HfZrO4 (Cmmm), Pt on Hf's site / r2SCAN with HSE06 band edges (remark: spin-orbit coupling matters here, and is left out; less sure for a partly filled d or f shell; a charge may not be stable; the host's gap may be too narrow) / (0/1-) level relative to the valence band maximum 3.25 eV / (0/1-) level's depth below the conduction band minimum 2.05 eV / (1-/2-) level relative to the valence band maximum 3.39 eV / (1-/2-) level's depth below the conduction band minimum 1.91 eV
alpha-Al₂O₃, carbon–hafnium complex (C_{O}–Hf_{Al}), lowest-energy configuration for each charge state / HSE06 (remark: not checked against measurements) / (1+/0) level relative to the valence band maximum 2.96 eV / pressure coefficient of the (+1/0) transition level relative to the valence band maximum 3 meV/GPa / ∂(E_CBM − ε(+1/0))/∂P 49 meV/GPa